Simulation summary

We ran HSE06 hybrid DFT on CMo [P63/mmc] and found that its ΔHf is 0.0 eV/atom. Experiment gives CMo (phase not stated) a formation enthalpy of -28.5 kJ/mol (298.15 K).

When HfO5W [Pm] is calculated with r2SCAN meta-GGA, the ΔHf is -2.8 eV/atom.

We ran DFT (PBEsol) on GaN3ScY [Imm2] and found that its ΔHf is -1.3 eV/atom.

When MnPb4Se4Te [I-4] is calculated with DFT-LDA, the ΔHf is -0.3 eV/atom.

We ran rSCAN on Al4CuIrNi2 [R-3m] (remark: doubtful: it includes the strain energy of another functional's geometry) and found that its ΔHf is -0.7 eV/atom.

We ran DFT (PBEsol) on Bi2GaPb [Fm-3m] and found that its ΔHf is 0.1 eV/atom.

We ran GAM on AgPt2Rh4Ru [R-3m] (remark: doubtful: it includes the strain energy of another functional's geometry) and found that its ΔHf is 0.3 eV/atom.

We ran DFT (PBEsol) on Ag8TiZr [C2/m] and found that its ΔHf is 0.0 eV/atom.